Calculated properties

formula	symmetry	case	functional	remark	result
monoclinic SnGe6Se3Te4	Cm	Al_Sn, sublattice concentration 1/4	DFT (LDA)	-	calculated gap between filled and empty levels 0.000 eV
tetragonal SnGe6Si	I-4	B_Ge (site 3 of 3), sublattice concentration 1/24	optB88-vdW	-	calculated gap between filled and empty levels 0.000 eV
monoclinic InGa4AlSb6	Pm	V_Ga^{0} (site 2 of 4), calculated in a cell of 24 atoms	DFT (PBEsol)	-	calculated gap between filled and empty levels 0.000 eV
trigonal Hf2ZrS2Se4	P3m1	V_Se^{0} (site 4 of 4), calculated in a cell of 36 atoms	rev-vdW-DF2	doubtful: the moment doesn't fit the electron count, so bands are partly filled on this k-mesh	calculated gap between filled and empty levels 0.000 eV
monoclinic In8PAs7	Cm	-	DFT (r2SCAN)	-	calculated gap between filled and empty levels 0.165 eV
tetragonal Ba2WMoO8	I-4	N_O (next to 1 W), sublattice concentration 1/16	DD-RSH-CAM	-	calculated gap between filled and empty levels 4.119 eV; net spin moment of the cell 1 μB; largest spin moment on one atom 0.664 μB
triclinic In4Ga3PAs6	P1	-	BLYP	-	calculated gap between filled and empty levels 0.074 eV
trigonal In2Ga2AsSb3	P3m1	Te_As, sublattice concentration 1/4	optB86b-vdW	-	calculated gap between filled and empty levels 0.000 eV
Sn2Si5CGe6	P1	neutral Si interstitial, 28-atom cell	hybrid DFT (HSE06)	-	calculated gap between filled and empty levels 0.000 eV
Th2S3-type Ti2O3	-	Pb_Ti (site 2 of 2), sublattice concentration 1/16	optB88-vdW	-	calculated gap between filled and empty levels 0.000 eV
tetragonal BaGe2As2	P4_2mc	-	DFT (LDA)	-	calculated gap between filled and empty levels 0.038 eV
rhombohedral BiInMn2O6	R3	As_Bi, sublattice concentration 1/4	DFT (PBEsol)	-	calculated gap between filled and empty levels 0.000 eV
monoclinic Sc6Cu2O	P2_1/c	Fe_Cu, sublattice concentration 1/8	DFT (r2SCAN)	-	calculated gap between filled and empty levels 0.000 eV
rhombohedral Ba2PbB6O12	R-3	V_Ba^{0}, calculated in a cell of 42 atoms	DFT (PBEsol)	-	calculated gap between filled and empty levels 1.718 eV
orthorhombic TiSi6C7	Imm2	Ge_C (site 4 of 4), x_Ge = 7.14%	r2SCAN+rVV10	-	calculated gap between filled and empty levels 0.099 eV
YSO	Cmce	neutral Cu interstitial, 36-atom cell	PBEsol0	-	calculated gap between filled and empty levels 0.000 eV
monoclinic TiAl2Cl8	C2/c	-	DD-PBE0	-	calculated gap between filled and empty levels 4.232 eV; largest spin moment on one atom 1.667 μB
CaGeO3 wollastonite	P-1	Ag_Ca (site 3 of 3), sublattice concentration 1/6	DD-RSH-CAM	-	calculated gap between filled and empty levels 4.509 eV; net spin moment of the cell 1 μB; largest spin moment on one atom 0.608 μB
Y6ScAlN8	P2/m	-	DFT (PBEsol)	-	calculated gap between filled and empty levels 0.101 eV
tetragonal Cd2Hg2SeTe3	P-4m2	Ga_Hg, sublattice concentration 1/8	DFT (PBEsol)	-	calculated gap between filled and empty levels 0.000 eV
Ag2Ga2Se3Po	C2	As substituting for Se (site 1 of 2), 1 in 12	hybrid DFT (HSE06)	-	calculated gap between filled and empty levels 0.000 eV; largest spin moment on one atom 0.222 μB
trigonal Rb3KNa2Bi2	P3m1	-	TM	-	calculated gap between filled and empty levels 0.000 eV
orthorhombic ScAuSnS2Se	Cmcm	-	DFT (PBEsol)	-	calculated gap between filled and empty levels 0.173 eV; calculated widest gap near the Fermi level 0.268 eV
tetragonal MgZnS2	P-4m2	Sb_S, sublattice concentration 1/16	r2SCANh	-	calculated gap between filled and empty levels 1.350 eV; net spin moment of the cell 1 μB; largest spin moment on one atom 0.312 μB